{"formula": "tetragonal CuO", "sg": "P4_2/mmc, No. 131", "xc": "WC", "density of states N(E) averaged over approximately E_F ± 0.4 eV [states/eV per atom]": 0.574}
{"formula": "SnGe2", "sg": "I-4m2", "case": "Sb substituting for Ge (next to 4 Sn), 1 in 20", "xc": "r2SCAN", "ΔE_sub [eV]": 0.46}